First-principles data

At the r2SCAN level, CrPt2In (space group P4/mmm, no. 123) (-1.2% biaxial strain in the (001) plane) shows a largest spin moment on one atom of 3.764 μB, an energy relative to the unstrained cell of 2.803 meV/atom and a mean in-plane stress, positive in tension of -2.460 GPa. At the r2SCAN level, NbW2AgAl5 (space group C2) shows a lattice constant a of 4.480 Å, a lattice constant b of 9.854 Å, a lattice constant c of 6.870 Å, a density of 8.145 g/cm³, a mean distance to the nearest neighbour of 2.624 Å and a β of the conventional cell of 109.0 °. At the LDA level, ordered PbS0.25Se0.75 (space group P4/mmm, no. 123) (remark: doubtful: the gap is so narrow that the bands may be crossed or inverted) shows a calculated smallest direct gap of 0.059 eV. According to r2SCAN, CoPd5Ni6 (space group Pmm2, no. 25) has a magnetic moment of 0.7 μB/atom.